Crystal, Space group, System, Method, Remark, Result
Pt2CoAl3, P4/mmm, -, DFT-HSE06, -, DOS within ~0.2 eV of EF 0.227 states/eV per atom
KNdO₂, R3̄m, +1.5% biaxial strain in the (10-10) plane, PBEsol+SOC, -, DOS within ~0.2 eV of EF 1.157 states/eV per atom; largest local magnetic moment (spin contribution) 2.806 μB; largest single-atom μ_orb (magnitude) 1.969 μB
Sn3Ge7, I-4m2, -, DFT-PBEsol, -, DOS within ~0.2 eV of EF 0.113 states/eV per atom
Ca₂Pd₂Zn, Immm, -, HSE12, -, DOS within ~0.2 eV of EF 0.300 states/eV per atom
GeSn8C, R3m, at 1 GPa, BEEF-vdW, -, DOS within ~0.2 eV of EF 0.220 states/eV per atom
InB₃NP₃, Pm, -, DFT-r2SCAN, -, DOS within ~0.2 eV of EF 0.185 states/eV per atom
Ir₇In, Fm3̄m, -, DFT-PBEsol, doubtful, DOS within ~0.2 eV of EF 0.757 states/eV per atom
Co₂GaGe, Fm3̄m, -, SCAN, -, DOS within ~0.2 eV of EF 0.325 states/eV per atom; average vF 6.254 10⁵ m/s; spin polarisation in the vicinity of the Fermi level 22.11 %; largest local magnetic moment (spin contribution) 0.821 μB
HfZr₃Ni₂Ge₂Si₂, Cm, -1.5% biaxial strain in the (010) plane, DFT (LDA), "doubtful: the average over energy may be far from the value at the Fermi level itself, and can even change the other way", DOS within ~0.2 eV of EF 0.552 states/eV per atom
Sc₃CuO, Cmcm, at 4.5 GPa, DFT-r2SCAN, -, DOS within ~0.2 eV of EF 0.812 states/eV per atom
Ni₂Ag₂Cu₃Al₃, Cm, at 12 GPa, DFT-r2SCAN, -, DOS within ~0.2 eV of EF 0.350 states/eV per atom
V₃Re₄Si, Pmmm, -, DFT-PBEsol, -, DOS within ~0.2 eV of EF 0.537 states/eV per atom
Na₂TiN₂, P3̄m1, -, mTASK, -, DOS within ~0.2 eV of EF 0.263 states/eV per atom
MgMnCuPt, F-43m, -, DFT-HSE06, not the ground state, DOS within ~0.2 eV of EF 0.313 states/eV per atom; spin polarisation in the vicinity of the Fermi level -15.06 %; largest local magnetic moment (spin contribution) 4.430 μB
Ni₂In₃, P3̄m1, +1.5% uniaxial strain along [11-20], v2-sregTM, -, DOS within ~0.2 eV of EF 0.346 states/eV per atom
Hf₃InO, Cmcm, -3% biaxial strain in the (001) plane, DFT-r2SCAN, -, DOS within ~0.2 eV of EF 0.411 states/eV per atom; E(ε) − E(0) 31.88 meV/atom; average in-plane stress (σxx + σyy)/2 (tensile > 0) -10.44 GPa
TiNiB, P3̄m1, -, TPSS, -, DOS within ~0.2 eV of EF 0.591 states/eV per atom
ScTa₂Ga₄, I4/mmm, -, LDA+SOC, -, DOS within ~0.2 eV of EF 0.386 states/eV per atom
Gd₂C, R3̄m, -2% uniaxial strain along [0001], DFT-r2SCAN, -, DOS within ~0.2 eV of EF 0.471 states/eV per atom; average vF 3.323 10⁵ m/s; spin polarisation in the vicinity of the Fermi level 7.06 %; largest local magnetic moment (spin contribution) 7.187 μB; E(ε) − E(0) 2.027 meV/atom; uniaxial tensile stress (negative in compression) -1.144 GPa
Hf₂TiO, Cc, -, DFT-r2SCAN, -, DOS within ~0.2 eV of EF 0.370 states/eV per atom; VRH shear modulus G 71.17 GPa; VRH Young's modulus 185.5 GPa; ν (Hill average) 0.303; longitudinal sound velocity vl (polycrystalline) 4.803 km s⁻¹; polycrystalline shear wave velocity 2.553 km s⁻¹
Ga, Pa3̄, -, DFT (LDA), doubtful, DOS within ~0.2 eV of EF 0.351 states/eV per atom
Nb₃Mo₃SnGe, R3, -, DFT-HSE06, -, DOS within ~0.2 eV of EF 0.289 states/eV per atom; VRH shear modulus G 113.5 GPa; VRH Young's modulus 290.7 GPa; elastic modulus C11 367.5 GPa; elastic modulus C12 141.5 GPa; elastic modulus C13 154.0 GPa
Cd₂SeTe, P4/nmm, -1.5% uniaxial strain along [100], LAK, -, DOS within ~0.2 eV of EF 0.144 states/eV per atom
BaRu₂SiP, I4mm, -1% uniaxial strain along [001], OFR2, -, DOS within ~0.2 eV of EF 0.413 states/eV per atom; E(ε) − E(0) 0.353 meV/atom; uniaxial tensile stress (negative in compression) -0.588 GPa